non-spin-polarized r2SCAN+rVV10//rev-vdW-DF2 in VASP predicts that the reaction N2* → 2 N* on Al3Ti(110) (remark: the same calculation in rev-vdW-DF2 missed its lab check; these minima needn't be the lowest) has an E$_{TS}$ − E$_{min}$, with min the local minimum just before the transition state of 0.320 eV and a reverse barrier from the local minimum just after the transition state of 2.321 eV.
non-spin-polarized r2SCAN+rVV10//rev-vdW-DF2 gives the reaction CNH2* → CNH* + H* on Rh(111) (remark: the same calculation in rev-vdW-DF2 missed its lab check; these minima needn't be the lowest) an E$_{TS}$ − E$_{min}$, with min the local minimum just before the transition state of 1.390 eV and a reverse barrier from the local minimum just after the transition state of 1.003 eV.
non-spin-polarized r2SCAN+rVV10//rev-vdW-DF2 gives the reaction CH2CCHC(CH2)OH* → CH2CCHC(CH2)O* + H* on Mo(111) (remark: the same calculation in rev-vdW-DF2 missed its lab check; these minima needn't be the lowest) an E$_{TS}$ − E$_{min}$, with min the local minimum just before the transition state of 0.170 eV and a reverse barrier from the local minimum just after the transition state of 1.361 eV.
non-spin-polarized r2SCAN+rVV10//rev-vdW-DF2 predicts that cleavage of adsorbed SiBrCl$_{3}$ into adsorbed SiBrCl$_{2}$ and Cl on TiSi(210) (remark: the same calculation in rev-vdW-DF2 missed its lab check; these minima needn't be the lowest) has an E$_{TS}$ − E$_{min}$, with min the local minimum just before the transition state of 0.404 eV and a reverse barrier from the local minimum just after the transition state of 1.374 eV.
non-spin-polarized r2SCAN+rVV10//rev-vdW-DF2 predicts that cleavage of adsorbed SiH$_{2}$ into adsorbed SiH and H on TaSi$_{2}$(10$\bar{1}$2) (remark: the same calculation in rev-vdW-DF2 missed its lab check; these minima needn't be the lowest) has an E$_{TS}$ − E$_{min}$, with min the local minimum just before the transition state of 0.029 eV and a reverse barrier from the local minimum just after the transition state of 0.134 eV.
non-spin-polarized r2SCAN+rVV10//rev-vdW-DF2 in VASP predicts that cleavage of adsorbed CH$_{3}$C(CH$_{3}$)N into adsorbed CH$_{3}$C(CH$_{2}$)N and H on Al$_{3}$Ta(110) (remark: the same calculation in rev-vdW-DF2 missed its lab check; these minima needn't be the lowest) has an E$_{TS}$ − E$_{min}$, with min the local minimum just before the transition state of 1.165 eV and a reverse barrier from the local minimum just after the transition state of 0.408 eV.
non-spin-polarized r2SCAN+rVV10//rev-vdW-DF2 gives cleavage of adsorbed CH$_{2}$C into adsorbed CHC and H on NiSi$_{2}$(111) (remark: the same calculation in rev-vdW-DF2 missed its lab check; these minima needn't be the lowest) an E$_{TS}$ − E$_{min}$, with min the local minimum just before the transition state of 1.040 eV and a reverse barrier from the local minimum just after the transition state of 0.825 eV.
non-spin-polarized r2SCAN+rVV10//rev-vdW-DF2 gives the reaction TaNF3* → TaNF2* + F* on ε-TaN(10-11) (remark: the same calculation in rev-vdW-DF2 missed its lab check; these minima needn't be the lowest) an E$_{TS}$ − E$_{min}$, with min the local minimum just before the transition state of 0.588 eV and a reverse barrier from the local minimum just after the transition state of 0.378 eV.
non-spin-polarized r2SCAN+rVV10//rev-vdW-DF2 gives cleavage of adsorbed CH$_{2}$NH$_{2}$ into adsorbed CHNH$_{2}$ and H on NiAl(110) (remark: the same calculation in rev-vdW-DF2 missed its lab check; these minima needn't be the lowest) an E$_{TS}$ − E$_{min}$, with min the local minimum just before the transition state of 0.602 eV and a reverse barrier from the local minimum just after the transition state of 0.402 eV.
non-spin-polarized r2SCAN+rVV10//rev-vdW-DF2 gives CH$_{3}$CHCH* dissociation to CH$_{2}$CHCH* + H* at the (111) surface of copper (remark: the same calculation in rev-vdW-DF2 missed its lab check; these minima needn't be the lowest) an E$_{TS}$ − E$_{min}$, with min the local minimum just before the transition state of 0.982 eV and a reverse barrier from the local minimum just after the transition state of 0.680 eV.
non-spin-polarized r2SCAN+rVV10//rev-vdW-DF2 gives the reaction Al(C2H5)2F* → Al(C2H5)F* + C2H5* on RuAl(100) (remark: the same calculation in rev-vdW-DF2 missed its lab check; these minima needn't be the lowest) an E$_{TS}$ − E$_{min}$, with min the local minimum just before the transition state of 1.160 eV and a reverse barrier from the local minimum just after the transition state of 0.065 eV.
non-spin-polarized r2SCAN+rVV10//rev-vdW-DF2 in VASP predicts that the reaction SiHI* → SiI* + H* on tetragonal WSi2(112) (remark: the same calculation in rev-vdW-DF2 missed its lab check; these minima needn't be the lowest) has an E$_{TS}$ − E$_{min}$, with min the local minimum just before the transition state of 0.065 eV and a reverse barrier from the local minimum just after the transition state of 0.115 eV.
non-spin-polarized r2SCAN+rVV10//rev-vdW-DF2 in VASP gives cleavage of adsorbed SiF$_{3}$I into adsorbed SiF$_{3}$ and I on CoSi(100) (remark: the same calculation in rev-vdW-DF2 missed its lab check; these minima needn't be the lowest) an E$_{TS}$ − E$_{min}$, with min the local minimum just before the transition state of 0.224 eV and a reverse barrier from the local minimum just after the transition state of 0.925 eV.
non-spin-polarized r2SCAN+rVV10//rev-vdW-DF2 predicts that the reaction CH3CH2CH* → CH3CH2C* + H* on CsCl-type RuSi(110) (remark: the same calculation in rev-vdW-DF2 missed its lab check; these minima needn't be the lowest) has an E$_{TS}$ − E$_{min}$, with min the local minimum just before the transition state of 0.208 eV and a reverse barrier from the local minimum just after the transition state of 0.282 eV.
non-spin-polarized r2SCAN+rVV10//rev-vdW-DF2 in VASP predicts that the reaction cyclo[CCHCHCHCH]* → CHCHCHCHC* on C54-TiSi2(111) (remark: the same calculation in rev-vdW-DF2 missed its lab check; these minima needn't be the lowest) has an E$_{TS}$ − E$_{min}$, with min the local minimum just before the transition state of 1.133 eV and a reverse barrier from the local minimum just after the transition state of 0.504 eV.
non-spin-polarized r2SCAN+rVV10//rev-vdW-DF2 in VASP predicts that breakdown of SiF$_{2}$(CH$_{3}$)$_{2}$ already adsorbed on tungsten (110) into SiF$_{2}$CH$_{3}$* and CH$_{3}$* (remark: the same calculation in rev-vdW-DF2 missed its lab check; these minima needn't be the lowest) has an E$_{TS}$ − E$_{min}$, with min the local minimum just before the transition state of 0.501 eV and a reverse barrier from the local minimum just after the transition state of 1.124 eV.
non-spin-polarized r2SCAN+rVV10//rev-vdW-DF2 in VASP predicts that cyclo[CCH(O)CHCHCHCH]* → cyclo[CCCH(O)CHCHCH]* + H* on Ru(10$\bar{1}$1) (remark: the same calculation in rev-vdW-DF2 missed its lab check; these minima needn't be the lowest) has an E$_{TS}$ − E$_{min}$, with min the local minimum just before the transition state of 0.499 eV and a reverse barrier from the local minimum just after the transition state of 0.490 eV.
non-spin-polarized r2SCAN+rVV10//rev-vdW-DF2 in VASP gives the reaction NH3* + I* → NH2* + HI* on TiN(100) (remark: the same calculation in rev-vdW-DF2 missed its lab check; these minima needn't be the lowest) an E$_{TS}$ − E$_{min}$, with min the local minimum just before the transition state of 2.506 eV and a reverse barrier from the local minimum just after the transition state of 0.006 eV.
non-spin-polarized r2SCAN+rVV10//rev-vdW-DF2 in VASP predicts that the reaction Al(CH3)ClF* → Al(CH3)F* + Cl* on γ-TiAl(110) (remark: the same calculation in rev-vdW-DF2 missed its lab check; these minima needn't be the lowest) has an E$_{TS}$ − E$_{min}$, with min the local minimum just before the transition state of 0.305 eV and a reverse barrier from the local minimum just after the transition state of 0.051 eV.
non-spin-polarized r2SCAN+rVV10//rev-vdW-DF2 predicts that the reaction SiH2F2* → SiHF2* + H* on PtSi(011) (remark: the same calculation in rev-vdW-DF2 missed its lab check; these minima needn't be the lowest) has an E$_{TS}$ − E$_{min}$, with min the local minimum just before the transition state of 0.215 eV and a reverse barrier from the local minimum just after the transition state of 1.813 eV.
non-spin-polarized r2SCAN+rVV10//rev-vdW-DF2 predicts that the reaction Me-amd* → CH3NC(CH3)NCH2* + H* on IrAl(110) (Me-amd: N,N'-dimethylacetamidinate) (remark: the same calculation in rev-vdW-DF2 missed its lab check; these minima needn't be the lowest) has an E$_{TS}$ − E$_{min}$, with min the local minimum just before the transition state of 0.515 eV and a reverse barrier from the local minimum just after the transition state of 0.729 eV.
non-spin-polarized r2SCAN+rVV10//rev-vdW-DF2 in VASP gives the reaction Sc(CH3CH(CH2)CH3)I2* → Sc(CH3C(CH2)CH3)I2* + H* on Al3Sc(111) (remark: the same calculation in rev-vdW-DF2 missed its lab check; these minima needn't be the lowest) an E$_{TS}$ − E$_{min}$, with min the local minimum just before the transition state of 0.414 eV and a reverse barrier from the local minimum just after the transition state of 0.404 eV.
non-spin-polarized r2SCAN+rVV10//rev-vdW-DF2 gives cleavage of adsorbed SiHCl into adsorbed SiCl and H on NbSi$_{2}$(10$\bar{1}$2) (remark: the same calculation in rev-vdW-DF2 missed its lab check; these minima needn't be the lowest) an E$_{TS}$ − E$_{min}$, with min the local minimum just before the transition state of 0.023 eV and a reverse barrier from the local minimum just after the transition state of 0.231 eV.
non-spin-polarized r2SCAN+rVV10//rev-vdW-DF2 in VASP predicts that cleavage of adsorbed SiH$_{3}$CH$_{2}$CHCH$_{2}$ into adsorbed SiH$_{2}$CH$_{2}$CHCH$_{2}$ and H on CoSi$_{2}$(111) (remark: the same calculation in rev-vdW-DF2 missed its lab check; these minima needn't be the lowest) has an E$_{TS}$ − E$_{min}$, with min the local minimum just before the transition state of 0.173 eV and a reverse barrier from the local minimum just after the transition state of 0.905 eV.
non-spin-polarized r2SCAN+rVV10//rev-vdW-DF2 predicts that the reaction CH3NCH* → CH3N* + CH* on tetragonal MoSi2(110) (remark: the same calculation in rev-vdW-DF2 missed its lab check; these minima needn't be the lowest) has an E$_{TS}$ − E$_{min}$, with min the local minimum just before the transition state of 1.291 eV and a reverse barrier from the local minimum just after the transition state of 2.120 eV.
non-spin-polarized r2SCAN+rVV10//rev-vdW-DF2 in VASP gives cleavage of adsorbed MoO$_{2}$Cl into adsorbed MoO$_{2}$ and Cl on Mo$_{3}$Si(110) (remark: the same calculation in rev-vdW-DF2 missed its lab check; these minima needn't be the lowest) an E$_{TS}$ − E$_{min}$, with min the local minimum just before the transition state of 0.437 eV and a reverse barrier from the local minimum just after the transition state of 0.281 eV.
non-spin-polarized r2SCAN+rVV10//rev-vdW-DF2 in VASP gives cleavage of adsorbed CNH into adsorbed CN and H on NiSi(010) (remark: the same calculation in rev-vdW-DF2 missed its lab check; these minima needn't be the lowest) an E$_{TS}$ − E$_{min}$, with min the local minimum just before the transition state of 0.844 eV and a reverse barrier from the local minimum just after the transition state of 1.120 eV.
non-spin-polarized r2SCAN+rVV10//rev-vdW-DF2 predicts that the reaction Mo(NH3)F* → MoF* + NH3* on β-Mo2N(001) (remark: the same calculation in rev-vdW-DF2 missed its lab check; these minima needn't be the lowest) has an E$_{TS}$ − E$_{min}$, with min the local minimum just before the transition state of 0.087 eV and a reverse barrier from the local minimum just after the transition state of 0.428 eV.
non-spin-polarized r2SCAN+rVV10//rev-vdW-DF2 in VASP gives the reaction CH3CH* → CH3C* + H* on δ-Ni2Si(100) (remark: the same calculation in rev-vdW-DF2 missed its lab check; these minima needn't be the lowest) an E$_{TS}$ − E$_{min}$, with min the local minimum just before the transition state of 0.396 eV and a reverse barrier from the local minimum just after the transition state of 0.090 eV.
non-spin-polarized r2SCAN+rVV10//rev-vdW-DF2 predicts that the surface reaction CH$_{2}$CCH(ads) → CH$_{2}$C(ads) + CH(ads) on RhAl(110) (remark: the same calculation in rev-vdW-DF2 missed its lab check; these minima needn't be the lowest) has an E$_{TS}$ − E$_{min}$, with min the local minimum just before the transition state of 1.135 eV and a reverse barrier from the local minimum just after the transition state of 0.347 eV.
non-spin-polarized r2SCAN+rVV10//rev-vdW-DF2 in VASP predicts that the reaction SiHN(C(CH3)(NCH3))(CH3)* → Me-amd* + SiH* on ScSi(010) (Me-amd: N,N'-dimethylacetamidinate) (remark: the same calculation in rev-vdW-DF2 missed its lab check; these minima needn't be the lowest) has an E$_{TS}$ − E$_{min}$, with min the local minimum just before the transition state of 0.049 eV and a reverse barrier from the local minimum just after the transition state of 0.332 eV.
non-spin-polarized r2SCAN+rVV10//rev-vdW-DF2 in VASP predicts that the reaction HCHO* → HCO* + H* on Ir(111) (remark: the same calculation in rev-vdW-DF2 missed its lab check; these minima needn't be the lowest) has an E$_{TS}$ − E$_{min}$, with min the local minimum just before the transition state of 0.080 eV and a reverse barrier from the local minimum just after the transition state of 0.659 eV.